Compound, Space group, Method, Result
Sr2PdRhO6, C2/m, r²SCAN, mean atomic volume 13 A^3/atom
Ca₃Ta₃VN₈, R3̄m, r²SCAN, ΔEf -1.3 eV atom⁻¹
TiV3(PO4)6, R3, r2SCAN+U, occupation n_2p per O atom 4.9; mean energy of the filled oxygen 2p states measured from the valence band edge -3.98 eV
Y₂GeBr₂, P3̄m1, r2SCAN+rVV10, effective mass of electrons 0.33 m₀
CaIrF6, R-3, r²SCAN, formation energy relative to the convex hull 0.0 meV per atom; crystal binding energy relative to isolated atoms 4.45 eV atom⁻¹; crystal density 4.81 g/cm3; ΔEf with SOC -2.675 eV atom⁻¹; binding energy per atom relative to free atoms (SOC included) 4.39 eV atom⁻¹
SrCrOsO₆, P312, r²SCAN, hole effective mass mh* in the (001) plane 0.83 m₀
cobalt sulfate, Pmn2₁, r2SCAN+U, VB1–VB2 splitting in the spin channel of the VBM 0.12 eV
C₂₆H₂₂CuN₄O₁₀, P1̄, r2SCAN+rVV10, mean atomic volume 10 A^3/atom
Sc₂Pt₄GaSn, Amm2, r²SCAN, occupation n_3d per Sc atom 1.8; DOS-weighted average of E − EF over occupied Sc 3d states -2.70 eV; occupation n_5d per Pt atom 9.0; DOS-weighted average of E − EF over occupied Pt 5d states -3.52 eV; occupation n_4s per Ga atom 1.3; DOS-weighted average of E − EF over occupied Ga 4s states -6.85 eV
Np₂O₂Te, I4/mmm, HSE06, calculated electronic band gap 2.1 eV
Ti₃Rh₄In, Pmma, r²SCAN, intraband plasma frequency 2.83 eV; r.m.s. Fermi speed 2.39 ×10⁵ m/s; ρλ 15.7 ×10⁻¹⁶ Ω m²; minimum unscreened plasma frequency 1.72 eV; largest intraband plasma frequency 3.35 eV; ρ0λ along the best axis 11.3 ×10⁻¹⁶ Ω m²
Rb3BP2, C2/c, r2SCAN+rVV10, ⟨V_Bader⟩(Rb) 29.8 Å³; ⟨V_Bader⟩(B) 18.3 Å³; ⟨V_Bader⟩(P) 40.5 Å³